Calculated properties

crystal  space group  system  theory  remark  result
monoclinic hafnia  -  (S(O) + Sn(Hf)) complex, q = +4, 3-coordinate O site, point group C1  r²SCAN  -  average S–O bond length over 2 bonds to the defect S 1.566 Å; net μ_spin 0 μB
non-crystalline In–Ga–Zn oxide with [In]:[Ga]:[Zn] = 1:1:4  -  O atom (neighbours Zn at 2.00 Å (which has 4 O), Zn at 2.02 Å (4 O), In at 2.21 Å (5 O), In at 2.34 Å (6 O)), no defects, quench #5, broadening = 1 eV, energy calibrated to expt. ZnO peak  r2SCAN with a full core hole  such values missed their lab check; a learned potential made the glass  leading-edge position of the O K-edge XAS at σ_abs = 0.25 Mb 531.64 eV; center of gravity of the O K-edge absorption from 528 to 548 eV 538.05 eV; O K-edge XANES peak energy (peak 1 of 2) 533.2 eV; energy position of oxygen K-edge XANES peak 2 of 2 536.7 eV
bare Al(111) slab  -  surface Al atom (bonded to 2 Al, and to O and C of the adsorbate; 1.1 Å above the adsorbate-free surface's top heavy atom) beside the adsorbed product of the step OMe* → O* + CH3* (earlier: OMe is adsorbed alone), at a coverage of 0.91/nm²  PBEsol ΔSCF on r2SCAN+rVV10 geometries  its lab check passed, but had no case like this; the product may have lower forms  BE(Al 2p3/2) relative to the Fermi edge with single-line experimental calibration 73.03 eV; XPS chemical shift of Al 2p3/2 from the substrate component 0.38 eV
AlN(10-10) surface with each top-layer Al capped by one OH and each top-layer N by one H  -  band of the N-H stretch of hydrogen-bonded NH bonded to three Al (one mode per cell) at the reacting site after the step O-H* + HfCl4 → O-HfCl3* + HCl, simulation cell of 0.9 nm²  r2SCAN+rVV10  not checked against measurements; the product may have lower forms  infrared intensity per cell for polarization perpendicular to the surface 28 km/mol
reaction Ta((CH3)3CN)(HN(CH3)2)(NH)* → Ta((CH3)3CN)(NH)* + HN(CH3)2* on N-terminated ε-TaN(10-11)  -  -  RPBE//rev-vdW-DF2  the saddle is mainly another motion than the bond's breaking  energy barrier for the surface reaction from the adsorbed initial state 1.22 eV
cubic Y2O3  Ia-3  Al on Y's site, charge +2, spin 1, on the Y site with 6 O at a mean 2.28 Å, about C2 symmetry  r2SCAN on HSE06 geometries  -  net spin magnetization summed over all Al sites -0.01 electrons; net spin magnetization summed over all O sites 2.07 electrons; net spin magnetization summed over all Y sites -0.06 electrons
oxygen interstitial near the heterointerface of an amorphous Al2O3 film on amorphous InGaZn4O7  -  4.4 Å inside a-Al2O3 from interface 1, Al coordination number 3 (q = +2) and 4 (q = -2)  HSE  one site in one model; the glass itself may hold the carrier; the defect moves or rebonds away from this site; its depth differs with its charge; this method missed its lab check  ε(+1/0) − E_VBM, a-InGaZn4O7 0.77 eV; energy from the +1/0 transition level up to the amorphous InGaZn4O7 CBM 1.71 eV; ε(+1/0) − E_VBM, a-Al2O3 0.74 eV; energy from the +1/0 transition level up to the amorphous Al2O3 CBM 4.70 eV
rhombohedral antimony(III) telluride  R-3m  Re(Sb)  DD-RSH-CAM  an unsure finite-size correction; spin-orbit coupling matters here, and is left out; less sure for a partly filled d or f shell; a lower state may be missing; this method missed its lab check  E(+1/0) - E_VBM 0.19 eV; donor ionization energy (+1/0) 0.09 eV
SiI3CH2CHCH2 on Co/Si-terminated CoSi2(110)  -  -  RPBE//rev-vdW-DF2  the same calculation in rev-vdW-DF2 missed its lab check  adsorption energy (negative values indicate binding) 0.01 eV; formation energy relative to CH4(g), SiH4(g), HI(g) and H2(g) 1.49 eV
hexagonal germania  -  (F(O) + F(O)) complex, charge -1, spin 1/2, about C1 symmetry, nucleus: O with 2 Ge at 1.72 to 1.82 Å, 1.82 Å from the atom with the most spin, the lower in isotropic coupling's size of 2 such  HSE  this charge is never the stable one  ¹⁷O principal hyperfine coupling constant (smallest in magnitude) -75.6 MHz; intermediate-magnitude principal value of the ¹⁷O hyperfine tensor -75.7 MHz; oxygen-17 hyperfine interaction tensor eigenvalue farthest from zero -102 MHz; core contribution to the ¹⁷O Fermi contact term 5.50 MHz
the reaction Ir(acac)(CO)2* + O* → Ir(CO)2* + CH3C(O)2CHC(CH3)O* on Ir(111) precovered with 5.0 O per nm²  -  1.61 nm² cell, acac: acetylacetonate  rev-vdW-DF2  this method missed its lab check on clean surfaces' barriers; the barrier may be too high, as the path starts above the reactants' lowest state; the clean surface's value is doubtful; only an estimate, as no saddle converged; the clean surface's cell may differ in width; it binds differently on the clean surface  change in transition-state energy from the clean surface, with both energies relative to the gas 0.75 eV
cubic tungsten mononitride  Pm-3m  diffusion of interstitial chlorine, ground state Cl on a N site with the N atom pushed out, 1 bar Cl2, dilute limit, no compound formation  r2SCAN + harmonic transition-state theory  not checked against measurements; the lowest interstitial has a host atom off its site, which may take a high barrier to reach; in the undisturbed crystal it would dissolve less, bind to vacancies much more strongly and perhaps move faster; one saddle of the network is mostly a move of host atoms, with an assumed prefactor; a lower path may have been missed  log10 permeability in atoms/(m·s) at 100 °C -101.4; log10 permeability in atoms/(m·s) at 400 °C -48.7; log10 permeability in atoms/(m·s) at 800 °C -24.3